DFT results

1. CrNiAg<sub>2</sub> (space group P4mm, #99): DFT-r2SCAN density 9.25 g/cm³, energy above competing phases 69 meV/atom, cohesive energy 3.40 eV/atom, states at Fermi level 0.44 per eV per atom
2. LiCoAs (space group P4/nmm, #129): DFT-r2SCAN density 5.44 g/cm³, energy above competing phases -9 meV/atom, states at Fermi level 0.54 per eV per atom
3. CuAl<sub>2</sub>SbO<sub>6</sub> (space group P1, #1): r2SCAN+rVV10 density 5.45 g/cm³, energy above competing phases 71 meV/atom, cohesive energy 5.44 eV/atom
4. Ni<sub>2</sub>GeTe<sub>5</sub> (space group R-3m, #166): r2SCAN+rVV10 density 7.14 g/cm³, energy above competing phases 17 meV/atom, cohesive energy 3.48 eV/atom, states at Fermi level 0.43 per eV per atom
5. RhSb (space group Pnma), no spin: r2SCAN+rVV10 density 9.90 g/cm³, cohesive energy 4.83 eV/atom, states at Fermi level 0.416 per eV per atom [experimental value: RhSb (Pnma): density = 10.27 g/cm³ (X-ray)]
6. FeScGaAlN<sub>4</sub> (space group Cm, #8): DFT-r2SCAN density 4.69 g/cm³, energy above competing phases 96 meV/atom, cohesive energy 5.34 eV/atom
7. YMnInO<sub>5</sub> (space group P2<sub>1</sub>/c, #14): r2SCAN+U density 5.98 g/cm³, energy above competing phases 123 meV/atom
8. Co<sub>3</sub>Ag<sub>3</sub>Sb<sub>4</sub> (space group P4/mmm, #123): r2SCAN+rVV10 density 8.70 g/cm³, energy above competing phases 346 meV/atom, cohesive energy 3.30 eV/atom, states at Fermi level 0.53 per eV per atom